We ran r2SCAN+rVV10 on the reaction Si-H + HCl → Si-Cl + H2 of one molecule with one Si-H bond in amorphous silicon nitride with excess silicon and 13 at.% incorporated H (SiN:H, simulated as Si52N56H16) (at one 1.48 Å bond picked as typical, with the attacked Si bonded to 1 H and 3 N, and the leaving H to 1 Si, at the transition state) (remark: the glass is a bond-switching model) and found that its imaginary frequency ωi of the unstable mode in an otherwise rigid glass is 562 cm⁻¹, its leaving-group distance d(Si–H_lg) at the attacked Si is 1.74 Å, its Si(attacked)–Cl(molecule) distance is 2.73 Å, its separation of the migrating hydrogen from the molecule-derived chlorine is 1.76 Å and its distance between the leaving H and the transferred H is 0.86 Å. When the reaction Si-CH3 + H2S → Si-SH + CH4 of one molecule with one Si-CH3 bond in organosilicate glass (SiCOH) with one methyl group to each Si (modelled as Si22C22O33H66) (at one 1.84 Å bond picked as typical, with the attacked Si bonded to O at 1.63, O at 1.63, O at 1.63 and C at 1.84 Å, and the leaving C to 3 H and 1 Si at angles of 111°, 111° and 111° to the bond, at the transition state) is calculated with r2SCAN+rVV10 (remark: the glass is a bond-switching model), the imaginary frequency ωi of the unstable mode in an otherwise rigid glass is 395 cm⁻¹, the leaving-group distance d(Si–C_lg) at the attacked Si is 2.18 Å, the Si(attacked)–S(molecule) distance is 2.61 Å, the separation of the migrating hydrogen from the molecule-derived sulfur is 1.91 Å and the distance of the transferred hydrogen atom from the leaving carbon atom is 1.23 Å.